Calculated properties

* Np<sub>3</sub>K<sub>2</sub>RbS<sub>8</sub> in Cm: r²SCAN+rVV10 nearest-neighbour Np–S distance 2.59 Å, nearest-neighbour K–S distance 3.03 Å, nearest-neighbour Rb–S distance 3.10 Å